DFT results

A Ga atom (bonded to 4 O; 3.92 Å from the defect) at interstitial H (charge -1; as a hydroxyl; nearest metals Ga at 2.4 Å, In at 2.7 Å, Ga at 3.0 Å, Ga at 3.3 Å and Ga at 3.4 Å) in amorphous In-Ga-Zn oxide (In:Ga:Zn = 1:4:1) was studied in r2SCAN meta-GGA (remark: such values missed their lab check; a learned potential made the glass; metals trap two of the electrons, and in HSE06 such forms are almost never as stable as charge +1; includes a lasting rearrangement of the glass), where its ⁷¹Ga quadrupole coupling C_Q (eQV_zz/h) equals 14.9 MHz and its EFG asymmetry parameter η equals 0.84.

A Ga atom (bonded to 4 O; 2.71 Å from the defect) at an O vacancy (charge +2; the missing O was bonded to 3 Ga; nearest metals Ga at 1.4 Å, Ga at 2.0 Å, Ga at 2.3 Å, Ga at 2.7 Å and Ga at 3.3 Å) in amorphous Ga2O3 was studied in HSE06 on r²SCAN geometries (remark: such values missed their lab check; a learned potential made the glass), where its ⁷¹Ga quadrupole coupling C_Q (eQV_zz/h) equals -8.2 MHz.

A Ga atom (bonded to 4 O; 3.80 Å from the defect) at an O vacancy holding two H (charge +2; as one H on metal and a hydroxyl; the missing O was bonded to 2 Ga and 1 Zn; nearest metals Ga at 1.8 Å, Ga at 2.1 Å, Zn at 2.5 Å, Ga at 2.9 Å and Ga at 3.1 Å) in a-Ga-Zn-O (cation ratio Ga:Zn = 5:1) was studied in r2SCAN meta-GGA (remark: such values missed their lab check; a learned potential made the glass), where its ⁷¹Ga quadrupole coupling C_Q (eQV_zz/h) equals -8.1 MHz and its EFG asymmetry parameter η equals 0.57.

A Ga atom (bonded to 4 O; 3.79 Å from the defect) at interstitial H (charge -1; as H on metal; nearest metals Ga at 1.5 Å, Ga at 3.0 Å, Ga at 3.0 Å, Ga at 3.2 Å and Ga at 3.3 Å) in a-In-Ga-O (cation ratio In:Ga = 1:5) was studied in LAK on r²SCAN geometries (remark: such values missed their lab check; a learned potential made the glass; usually not the lowest form at this charge), where its ⁷¹Ga quadrupole coupling C_Q (eQV_zz/h) equals 23.2 MHz.

A Ga atom (bonded to 5 O; to 4 O without the defect; 3.93 Å from the defect) at an O vacancy (charge 0; the missing O was bonded to 2 Ga and 2 Zn; nearest metals Zn at 2.1 Å, Ga at 2.2 Å, Ga at 2.2 Å, Zn at 2.3 Å and Ga at 3.5 Å) in amorphous Ga-Zn oxide (Ga:Zn = 2:1) was studied in r2SCAN meta-GGA (remark: such values missed their lab check; a learned potential made the glass; the sign means little, as η is near 1), where its ⁷¹Ga quadrupole coupling C_Q (eQV_zz/h) equals -14.0 MHz and its EFG asymmetry parameter η equals 0.92.

Within HSE06 on r²SCAN geometries, a Ga atom (bonded to 5 O; 2.83 Å from the defect) at an O vacancy with one H 4.0 Å away (charge -1; as H on metal; the missing O was bonded to 2 Ga and 2 Zn; the metals nearest to the vacant site are Ga at 1.3 Å, Zn at 1.8 Å, Zn at 2.1 Å, Zn at 3.2 Å and Zn at 3.4 Å) in amorphous Ga-Zn oxide (Ga:Zn = 1:1) (remark: such values missed their lab check; a learned potential made the glass; metals trap two of the electrons) is found to have a ⁷¹Ga quadrupole coupling C_Q (eQV_zz/h) of -22.5 MHz.